Calculated properties

Formula; Symmetry; System; Functional; Quadrupole coupling constant CQ(²⁷Al) [MHz]; Atomic spin population (Voronoi partitioning) [electrons]
wurtzite AlN; P63mc; vanadium (V, which isn't a vacancy) on Al's site, charge -1, spin 3/2, about C1 symmetry, nucleus: Al with 4 N at 1.84 to 1.91 Å, 3.14 Å from the atom with the most spin; DD-PBE0 on HSE06 geometries; -4.79; 0.011
α-Al2O3; R-3c; F on O's site next to Zn on Al's site, charge +1, spin 1/2, about C1 symmetry, nucleus: Al with 6 O at 1.83 to 1.99 Å, 1.91 Å from the atom with the most spin; PBEsol on HSE06 geometries; -2.35; -0.004